Computed values

Calculations on ThFe5Al7 [Imm2] with r2SCAN yield a theoretical density of 6.00 g/cm³, a decomposition energy (negative if stable) of 2 meV atom⁻¹, a cohesive energy of the solid of 4.51 eV atom⁻¹ and a density of states at the Fermi energy of 0.42 per eV per atom.
Calculations on CaPbTe2 [P4/mmm] with r2SCAN+rVV10 yield a theoretical density of 6.26 g/cm³, a decomposition energy (negative if stable) of 8 meV atom⁻¹ and a cohesive energy of the solid of 3.76 eV atom⁻¹.
With r2SCAN, we obtain for ZrCuSiP [P4/nmm] a theoretical density of 5.83 g/cm³, a decomposition energy (negative if stable) of 18 meV atom⁻¹, a cohesive energy of the solid of 5.20 eV atom⁻¹ and a density of states at the Fermi energy of 0.14 per eV per atom.
With r2SCAN, we obtain for VIr2Al8 [C2/m] a theoretical density of 6.86 g/cm³, a cohesive energy of the solid of 4.84 eV atom⁻¹ and a density of states at the Fermi energy of 0.238 per eV per atom.
With r2SCAN, we obtain for eta-Hf3N2 [R-3m] a theoretical density of 13.50 g/cm³, a decomposition energy (negative if stable) of -19 meV atom⁻¹, a cohesive energy of the solid of 7.34 eV atom⁻¹ and a density of states at the Fermi energy of 0.25 per eV per atom.
Calculations on Tl3S4 [R-3m] with r2SCAN+rVV10 yield a theoretical density of 7.51 g/cm³, a decomposition energy (negative if stable) of 83 meV atom⁻¹, a cohesive energy of the solid of 2.97 eV atom⁻¹ and a density of states at the Fermi energy of 0.17 per eV per atom.
With r2SCAN, we obtain for FeN [F-43m] a theoretical density of 5.30 g/cm³, a decomposition energy (negative if stable) of -106 meV atom⁻¹ and a cohesive energy of the solid of 4.88 eV atom⁻¹.
With r2SCAN, we obtain for CrTi7(CO3)16 [P-1] a theoretical density of 2.72 g/cm³, a decomposition energy (negative if stable) of 57 meV atom⁻¹ and a cohesive energy of the solid of 6.00 eV atom⁻¹.
With r2SCAN, we obtain for Mg4ZrTi5O16 [P1] a theoretical density of 3.88 g/cm³, a decomposition energy (negative if stable) of 79 meV atom⁻¹ and a cohesive energy of the solid of 6.36 eV atom⁻¹.
Calculations on HfZr [P-6m2] with r2SCAN+rVV10 yield a theoretical density of 9.88 g/cm³, a decomposition energy (negative if stable) of 33 meV atom⁻¹, a cohesive energy of the solid of 6.32 eV atom⁻¹ and a density of states at the Fermi energy of 0.68 per eV per atom.
Calculations on Cu2Ga2SeS3 [C2] with r2SCAN yield a theoretical density of 4.74 g/cm³, a decomposition energy (negative if stable) of 5 meV atom⁻¹ and a cohesive energy of the solid of 3.77 eV atom⁻¹.
Calculations on CaAl2Sb2O7 [R32] with r2SCAN+rVV10 yield a theoretical density of 4.16 g/cm³, a decomposition energy (negative if stable) of 78 meV atom⁻¹ and a cohesive energy of the solid of 5.48 eV atom⁻¹.